F6 Fe1 Sn1 [No. 148] by PET-OMat-S (machine-learned potential) -> frequency of the lowest Γ-point optical mode (negative values denote imaginary frequencies) 79.67 1/cm
Ca6 Ga1 In1 O2 [No. 225], at a pressure of 1 GPa by DFT-PBEsol -> frequency of the lowest Γ-point optical mode (negative values denote imaginary frequencies) 38.88 1/cm